First-principles data

Formula  System  Functional  Remark  Result
amorphous HfO2 with 6.7 OH per nm²  reaction Mo(PhEt)2 → Mo(PhEt)* + PhEt (Mo(PhEt)2 = bis(ethylbenzene)molybdenum), 1.19 nm² cell, gas at 10 Pa  transition-state theory on optB88-vdW//r2SCAN+rVV10  r2SCAN+rVV10 missed its lab check on sticking probabilities; a lower path may exist; an approximate top, which may be no true saddle; crowded by its periodic images; its electronic state is in doubt; one patch of a glass that a learned potential made; the saddle covers only part of the step; with estimated vibrations  log10 of the site-normalized net reaction rate in s⁻¹ at 150 °C, with competing channels neglected -11.9; log10 of the site-normalized net reaction rate in s⁻¹ at 250 °C, with competing channels neglected -7.8; log10 of the site-normalized net reaction rate in s⁻¹ at 350 °C, with competing channels neglected -6.7; log10 of the site-normalized net reaction rate in s⁻¹ at 450 °C, with competing channels neglected -6.0
SiO2 (amorphous, Si-CH3 surface density 4.1/nm²)  reaction Hf(NEtMe)4 → Hf(NEtMe)3* + NEtMe* (opening one of the surface's Si-O bonds; Hf(NEtMe)4 = tetrakis(ethylmethylamido)hafnium), in-plane cell area 1.45 nm², pressure of the gas 10 Pa  transition-state theory on rev-vdW-DF2//r2SCAN+rVV10  this method missed its lab check on sticking probabilities; a lower path may exist; may include the release of crowding strain; one patch of a glass that a learned potential made; the saddle covers only part of the step; the slab may have a lower form  log10 of the site-normalized net reaction rate in s⁻¹ at 150 °C, with competing channels neglected -21.0; log10 of the site-normalized net reaction rate in s⁻¹ at 250 °C, with competing channels neglected -18.5; log10 of the site-normalized net reaction rate in s⁻¹ at 350 °C, with competing channels neglected -16.9; log10 of the site-normalized net reaction rate in s⁻¹ at 450 °C, with competing channels neglected -15.9
clean W(110)  reaction Mo(cht)(CO)3 → C10H7MoO3* + H* (by C-H scission; Mo(cht)(CO)3 = tricarbonyl(cycloheptatriene)molybdenum) at a full inhibitor layer of butanal (bound by butanal → C4H7O* + ½ H2; 4.0 per nm²), less one molecule per cell,, in-plane cell area 1.48 nm², pressure of the gas 10 Pa  transition-state theory on r2SCAN+rVV10  not checked against measurements; assumes that the H is carried off; no path to this product was searched; the inhibitors move aside, over an unknown barrier; with estimated vibrations  log10 of the site-normalized net reaction rate in s⁻¹ at 150 °C, with competing channels neglected -24.1; log10 of the site-normalized net reaction rate in s⁻¹ at 250 °C, with competing channels neglected -17.0; log10 of the site-normalized net reaction rate in s⁻¹ at 350 °C, with competing channels neglected -12.2
bare Ru(0001)  reaction [C6H15O3Si]* + HfCp2Me2 → Me* + [C6H15O3Si]Hf(C5H5)2Me* (HfCp2Me2 = bis(cyclopentadienyl)dimethylhafnium) at a full inhibitor layer of trimethoxy(propyl)silane (bound by Si(nPr)(OMe)3 → SiC6H15O3* + ½ H2; 1.9 per nm²), less one molecule per cell,, 1.57 nm² cell, gas at 10 Pa  transition-state theory on optB88-vdW//r2SCAN+rVV10  not checked against measurements; from a constrained structure, not a true saddle; the product can fall back, so it assumes a further step that takes 1 s; with estimated vibrations  log10 of the site-normalized net reaction rate in s⁻¹ at 150 °C, with competing channels neglected -10.2; log10 of the site-normalized net reaction rate in s⁻¹ at 250 °C, with competing channels neglected -9.0; log10 of the site-normalized net reaction rate in s⁻¹ at 350 °C, with competing channels neglected -9.8
clean Cu(111)  reaction [C2H2N3]* + Ru(tmm)(CO)3 → [C2H2N3]Ru(tmm)(CO)2* + CO (Ru(tmm)(CO)3 = tricarbonyl(trimethylenemethane)ruthenium) at a full inhibitor layer of 1,2,4-triazole (bound by triazole → C2H2N3* + ½ H2; 5.4 per nm²), less one molecule per cell,, in-plane cell area 1.48 nm², pressure of the gas 10 Pa  transition-state theory on r2SCAN+rVV10  not checked against measurements; a spectator ligand has slipped on or left its metal; an unconfirmed saddle; its electronic state is in doubt; the top may be a constrained point on the way into the layer; with estimated vibrations  log10 of the site-normalized net reaction rate in s⁻¹ at 150 °C, with competing channels neglected -13.2; log10 of the site-normalized net reaction rate in s⁻¹ at 250 °C, with competing channels neglected -10.9; log10 of the site-normalized net reaction rate in s⁻¹ at 350 °C, with competing channels neglected -9.3
bare TiN(100) slab  reaction Mo(cht)(CO)3 → Mo(cht)(CO)2* + CO* (Mo(cht)(CO)3 = tricarbonyl(cycloheptatriene)molybdenum) at a full inhibitor layer of 3-hexyne (bound by hexyne → C6H9* + ½ H2; 2.8 per nm²), in-plane cell area 1.78 nm², pressure of the gas 10 Pa  transition-state theory on optB88-vdW//r2SCAN+rVV10  not checked against measurements; from a constrained structure, not a true saddle; the product can fall back, so it assumes a further step that takes 1 s; with estimated vibrations  log10 of the site-normalized net reaction rate in s⁻¹ at 150 °C, with competing channels neglected -25.8; log10 of the site-normalized net reaction rate in s⁻¹ at 250 °C, with competing channels neglected -23.8; log10 of the site-normalized net reaction rate in s⁻¹ at 350 °C, with competing channels neglected -22.4
wurtzite CoO(0001) with 5.7 bridging OH per nm² (a model of cobalt's native oxide)  reaction Ru(tmm)(CO)3 → C7H5O3Ru* + H* (by C-H scission, and then H2O leaves to the gas; Ru(tmm)(CO)3 = tricarbonyl(trimethylenemethane)ruthenium) at a full inhibitor layer of (dimethylamino)trimethylsilane (bound by SiMe3(NMe2) + H* → SiC3H9* + C2H7N; 2.8 per nm²), 1.40 nm² cell, gas at 10 Pa  transition-state theory on HSE06-D3(BJ)//r2SCAN+rVV10  not checked against measurements; an unconfirmed saddle; with estimated vibrations  log10 of the site-normalized net reaction rate in s⁻¹ at 150 °C, with competing channels neglected -38.7; log10 of the site-normalized net reaction rate in s⁻¹ at 250 °C, with competing channels neglected -30.8; log10 of the site-normalized net reaction rate in s⁻¹ at 350 °C, with competing channels neglected -25.3
amorphous Si2N2O surface model with NH2, OH and NH groups at respective areal densities of 1.7, 3.4 and 3.4 nm⁻²  reaction N-H* + RuCp2 → N-Ru(C5H5)* + CpH (RuCp2 = bis(cyclopentadienyl)ruthenium), in-plane cell area 1.18 nm², pressure of the gas 10 Pa  transition-state theory on optB88-vdW//r2SCAN+rVV10  r2SCAN+rVV10 missed its lab check on sticking probabilities; its edge-sharing tetrahedra may be unusually reactive; one patch of a glass that a learned potential made; the product can fall back, so it assumes a further step that takes 1 s; the slab has a lower form; with estimated vibrations  log10 of the site-normalized net reaction rate in s⁻¹ at 150 °C, with competing channels neglected -22.3; log10 of the site-normalized net reaction rate in s⁻¹ at 250 °C, with competing channels neglected -17.2; log10 of the site-normalized net reaction rate in s⁻¹ at 350 °C, with competing channels neglected -13.7; log10 of the site-normalized net reaction rate in s⁻¹ at 450 °C, with competing channels neglected -11.1